Simulation summary

CH3CHCH2 adsorbed on Ir(100) / optB88-vdW//rev-vdW-DF2 (remark: the same calculation in rev-vdW-DF2 missed its lab check) / energy of adsorption (negative = exothermic): -1.65 eV / ΔE_form (ref. CH₄(g) and H₂(g)): 1.16 eV
EtCpH adsorbed on Al/Ru-terminated RuAl(110), EtCpH: 1-ethylcyclopentadiene / r²SCAN+rVV10//rev-vdW-DF2 (remark: the same calculation in rev-vdW-DF2 missed its lab check; the slab's lower magnetic state isn't used) / energy of adsorption (negative = exothermic): -2.37 eV / ΔE_form (ref. CH₄(g) and H₂(g)): 5.65 eV
Ru(CH2CHCHCH2)(PhEt) adsorbed on Ru(0001) precovered with 7.5 O per nm², 1.59 nm² cell, PhEt: ethylbenzene / optB88-vdW//rev-vdW-DF2 (remark: the same calculation in rev-vdW-DF2 missed its lab check on clean surfaces; an adsorbate's ring lies on the surface, and has nearly left its metal; an adsorbed state may be short-lived) / energy of adsorption (negative = exothermic): -2.41 eV
CH₄ on fluorinated α-Al₂O₃(11̄02) (8.2 terminal and 8.2 bridging F per nm²), intact molecule, surface coverage 0.82 nm^-2 / HSE06-D3//r²SCAN+rVV10 (remark: not checked against measurements; the surface is metastable, as it has a lower form) / adsorption energy, defined as E(adsorbate/surface) − E(surface) − E(free adsorbate): -0.13 eV
Al(CH3)3 adsorbed on Al/Ni-terminated NiAl(110) precovered with 3.0 Me-amd per nm², 1.64 nm² cell, Me-amd: N,N'-dimethylacetamidinate / optB88-vdW//rev-vdW-DF2 (remark: the same calculation in rev-vdW-DF2 missed its lab check on clean surfaces) / energy of adsorption (negative = exothermic): -0.60 eV
SiH₂I₂* on Si-terminated C54-TiSi₂(111) with 10.3 preadsorbed CH₃* per nm², periodic surface cell of 1.36 square nanometres / r²SCAN+rVV10//rev-vdW-DF2 (remark: the same calculation in rev-vdW-DF2 missed its lab check on clean surfaces; the surface itself rearranges; the layer rearranges into a lower form than its reference; the layer has a lower arrangement that the search missed; may include a further rebuilding of the surface) / energy of adsorption (negative = exothermic): -0.46 eV
O₂/TiO₂-terminated tetragonal SrTiO₃(001) (clean), intact molecule, surface coverage 0.83 nm^-2 / r²SCAN+rVV10 (remark: not checked against measurements; the real surface's reconstruction is left out) / adsorption energy, defined as E(adsorbate/surface) − E(surface) − E(free adsorbate): -0.25 eV
NH₃ adsorbed on the Rh(111) surface precovered with 11.9 × 10^14 F atoms/cm², periodic surface cell of 1.01 square nanometres / optB88-vdW//rev-vdW-DF2 (remark: the same calculation in rev-vdW-DF2 missed its lab check on clean surfaces) / energy of adsorption (negative = exothermic): -2.37 eV / weakening of adsorption relative to the clean surface (positive if weaker): -1.24 eV
GaCl3 adsorbed on Si(111), with one H on each top Si atom, coverage 0.87 per nm², intact / rev-vdW-DF2//r²SCAN+rVV10 (remark: not checked against measurements; counts from the monomer, though the vapour can be largely dimers) / adsorption energy, defined as E(adsorbate/surface) − E(surface) − E(free adsorbate): -0.53 eV
SiH₂I₂ adsorbed on the clean GaN(101̄0) surface, intact molecule, surface coverage 1.01 nm^-2 / r²SCAN+rVV10 (remark: not checked against measurements; at best metastable, as a reacted form is lower in r2SCAN+rVV10) / adsorption energy, defined as E(adsorbate/surface) − E(surface) − E(free adsorbate): -1.03 eV
Si₂Cl₆ adsorbed on Si-terminated PtSi(011) (axes b < a < c) with 15.8 Si per nm² adsorbed beforehand, periodic surface cell of 1.58 square nanometres / optB88-vdW//rev-vdW-DF2 (remark: the same calculation in rev-vdW-DF2 missed its lab check on clean surfaces; the search may have missed a lower arrangement of the layer) / energy of adsorption (negative = exothermic): -0.76 eV / weakening of adsorption relative to the clean surface (positive if weaker): -0.09 eV
AlMe2(OiPr) adsorbed on α-cristobalite SiO2(101) with 4.9 F per nm², intact molecule, surface coverage 0.61 nm^-2 / rev-vdW-DF2//r²SCAN+rVV10 (remark: not checked against measurements; counts from the monomer, though the vapour can be largely dimers) / adsorption energy, defined as E(adsorbate/surface) − E(surface) − E(free adsorbate): -1.09 eV
CF₄ adsorbed on monolayer WSe₂ (freestanding), intact molecule, surface coverage 0.66 nm^-2 / RPBE-D3//r²SCAN+rVV10 (remark: not checked against measurements) / adsorption energy, defined as E(adsorbate/surface) − E(surface) − E(free adsorbate): -0.13 eV
Al(N(CH₃)₂)2Cl on the Al termination of Ni₂Al₃(101̄1) / rev-vdW-DF2 (remark: this method missed its lab check) / energy of adsorption (negative = exothermic): -3.38 eV / formation energy relative to Al(s), CH₄(g), NH₃(g), HCl(g) and H₂(g): -1.20 eV
MoOCl₃ on CO/Mo(110) at a precoverage of 10.7 CO/nm², periodic surface cell of 1.12 square nanometres / optB88-vdW//rev-vdW-DF2 (remark: the same calculation in rev-vdW-DF2 missed its lab check on clean surfaces; an adsorbed state may be short-lived; it may split as it lands) / energy of adsorption (negative = exothermic): -0.65 eV / weakening of adsorption relative to the clean surface (positive if weaker): 4.62 eV
Si3H8 adsorbed on Si-terminated Mo3Si(110) precovered with 8.9 Cl per nm², 1.35 nm² cell / RPBE//rev-vdW-DF2 (remark: the same calculation in rev-vdW-DF2 missed its lab check on clean surfaces) / energy of adsorption (negative = exothermic): 0.18 eV
MeOH adsorbed on β-Si3N4(0001) with 6.0 Si-H and 6.0 NH per nm², intact molecule, surface coverage 0.67 nm^-2 / RPBE-D3//r²SCAN+rVV10 (remark: not checked against measurements) / adsorption energy, defined as E(adsorbate/surface) − E(surface) − E(free adsorbate): -0.47 eV
CH₃CN/CoSi₂(111) (Si-terminated, Si precoverage 16.1 nm⁻²), periodic surface cell of 1.12 square nanometres / rev-vdW-DF2 (remark: this method missed its lab check on clean surfaces) / energy of adsorption (negative = exothermic): -0.91 eV / weakening of adsorption relative to the clean surface (positive if weaker): 0.34 eV
Al(CH₃)Cl₂* on Al/Cu-terminated θ-CuAl₂(101) / r²SCAN+rVV10//rev-vdW-DF2 (remark: the same calculation in rev-vdW-DF2 missed its lab check) / energy of adsorption (negative = exothermic): -1.63 eV / formation energy w.r.t. Al(s) + CH₄(g) + HCl(g) + H₂(g): -3.18 eV
acetylacetone (enol) adsorbed on graphite(0001), intact molecule, surface coverage 0.77 nm^-2 / rev-vdW-DF2//r²SCAN+rVV10 / adsorption energy, defined as E(adsorbate/surface) − E(surface) − E(free adsorbate): -0.57 eV
HF adsorbed on the mixed aluminum/iridium-terminated (110) face of IrAl already covered with 11.7 fluorine atoms per square nanometer, periodic surface cell of 1.02 square nanometres / optB88-vdW//rev-vdW-DF2 (remark: the same calculation in rev-vdW-DF2 missed its lab check on clean surfaces; the surface itself rearranges; the layer rearranges into a lower form than its reference; may include a further rebuilding of the surface) / energy of adsorption (negative = exothermic): -0.67 eV / weakening of adsorption relative to the clean surface (positive if weaker): -0.38 eV
SiHCl₃ adsorbed on the clean InP(110) surface, intact molecule, surface coverage 0.68 nm^-2 / r²SCAN+rVV10 (remark: this method missed its lab check; at best metastable, as a reacted form is lower in r2SCAN+rVV10) / adsorption energy, defined as E(adsorbate/surface) − E(surface) − E(free adsorbate): -0.57 eV
H2 adsorbed on amorphous HfO2 with 6.7 F per nm², coverage 0.84 per nm², intact / r²SCAN+rVV10 (remark: not checked against measurements; one small patch, and a learned potential made the glass; the surface is metastable, as it has a lower form) / adsorption energy, defined as E(adsorbate/surface) − E(surface) − E(free adsorbate): -0.21 eV
atomic I adsorbed on Co/Si-terminated CoSi(100) precovered with 8.5 Cl per nm², 1.17 nm² cell / rev-vdW-DF2 (remark: this method missed its lab check on clean surfaces; the surface itself rearranges; the layer rearranges into a higher form than its reference, and a lower one may exist) / energy of adsorption (negative = exothermic): -1.18 eV / weakening of adsorption relative to the clean surface (positive if weaker): 1.53 eV
Ti(N(CH3)2)2Cl2 adsorbed on Al-terminated γ-TiAl(110) precovered with 3.7 CH3CH(CH2)CH3 per nm², periodic surface cell of 1.37 square nanometres / optB88-vdW//rev-vdW-DF2 (remark: the same calculation in rev-vdW-DF2 missed its lab check on clean surfaces; the surface itself rearranges; may include a further rebuilding of the surface) / energy of adsorption (negative = exothermic): -0.77 eV
hexafluoroacetylacetone (enol) adsorbed on hydroxylated rutile SnO2(110), with 4.7 terminal OH and 4.7 bridging OH per nm², intact molecule, surface coverage 0.78 nm^-2 / HSE06-D3//r²SCAN+rVV10 (remark: not checked against measurements; depends on the slab's thickness) / adsorption energy, defined as E(adsorbate/surface) − E(surface) − E(free adsorbate): -0.71 eV
BCl3 adsorbed on Co(0001), with a full layer of H in fcc hollows, coverage 1.19 per nm², intact / rev-vdW-DF2 (remark: not checked against measurements) / adsorption energy, defined as E(adsorbate/surface) − E(surface) − E(free adsorbate): -0.34 eV
Zr(NEtMe)4 adsorbed on bare rutile TiO2(110), coverage 0.65 per nm², intact / RPBE-D3//r²SCAN+rVV10 (remark: not checked against measurements; partly dissociated, with a bond stretched by over 18%; depends on the slab's thickness; at best metastable, as a reacted form is lower in r2SCAN+rVV10; a bond of the surface opens) / adsorption energy, defined as E(adsorbate/surface) − E(surface) − E(free adsorbate): -1.75 eV
NH₂ adsorbate on a hydroxylated monoclinic ZrO₂(001) surface with a bridging OH coverage of 7.5 per nm², intact molecule, surface coverage 0.93 nm^-2 / HSE06-D3//r²SCAN+rVV10 (remark: not checked against measurements) / adsorption energy, defined as E(adsorbate/surface) − E(surface) − E(free adsorbate): -0.90 eV
SiH₂Cl₂ on Si-terminated tetragonal WSi₂(112) in the presence of preadsorbed oxygen (14.5 × 10¹⁴ atoms/cm²), periodic surface cell of 1.24 square nanometres / RPBE//rev-vdW-DF2 (remark: the same calculation in rev-vdW-DF2 missed its lab check on clean surfaces; the surface itself rearranges; it may split as it lands; the layer has a lower arrangement that the search missed; may include a further rebuilding of the surface) / energy of adsorption (negative = exothermic): 0.32 eV / weakening of adsorption relative to the clean surface (positive if weaker): 0.14 eV
Ni(CH2CHCH2)2 adsorbed on Si-terminated NiSi2(111) precovered with 15.6 Ni per nm², 1.15 nm² cell / rev-vdW-DF2 (remark: this method missed its lab check on clean surfaces; an adsorbed state may be short-lived) / energy of adsorption (negative = exothermic): -2.41 eV
cyclo[C(CH3)(SiH3)CHCHCHCH] adsorbed on Si-terminated ZrSi2(021) (axes c < a < b) / rev-vdW-DF2 (remark: this method missed its lab check) / energy of adsorption (negative = exothermic): -1.33 eV / formation energy taking CH₄(g), SiH₄(g) and H₂(g) as reference states: 5.27 eV